intermetallic Nb3W2Mo4(10-10) surface (space group P-3m1), t_film = 3.9 Å by HSE06 (remark: doubtful: it includes the strain energy of another functional's geometry) => surface energy 3.25 J/m2
LaYSeS(11-20) surface (space group R3m), t_film = 16.1 Å by r2SCAN+SOC (remark: doubtful: it includes the strain energy of another functional's geometry) => surface energy 1.06 J/m2
ordered Ba0.75Ca0.25(110) surface (space group P4/mmm), t_film = 6.8 Å by HSE06 (remark: doubtful: it includes the strain energy of another functional's geometry) => surface energy 0.32 J/m2
intermetallic FePdNi4(110) surface (space group C2/m), t_film = 6.4 Å by PBEsol+SOC => surface energy 2.53 J/m2
intermetallic Pd2Sn(10-10) surface (space group P-62m), t_film = 19.2 Å by r2SCAN+SOC (remark: doubtful: it includes the strain energy of another functional's geometry) => surface energy 1.34 J/m2
intermetallic Y4RuPt3(110) surface (space group P4/mmm), t_film = 12.1 Å by PBEsol => surface energy 1.34 J/m2
BaPd2Au (space group R-3m), (11-20) surface, 9.2 Å film by r2SCAN+SOC => surface energy 0.95 J/m2
intermetallic Sc4PtNi2Au(10-10) surface (space group R-3m), t_film = 3.9 Å by r2SCAN+rVV10 (remark: doubtful: it includes the strain energy of another functional's geometry) => surface energy 1.70 J/m2